Task: estimate the r²SCAN result for Li2BaPt2 [I4/mmm].
Answer: total magnetic moment per atom 0.00 Bohr magnetons per atom

Q: What does r²SCAN give for BaPt2Cd2 [I4/mmm, no. 139]?
A: The photon-energy span of the hyperbolic band is 0.00 eV, the CIELAB chroma is 2, the CIELAB L* is 76, the a* (CIE 1976 L*a*b*) is -1, the b* is 1 and the minimum principal-axis plasma energy ħω_p,min is 4.13 eV.